orthorhombic Ag$_{13}$Te in Cmcm | r²SCAN+rVV10 | computed band gap 0.00 eV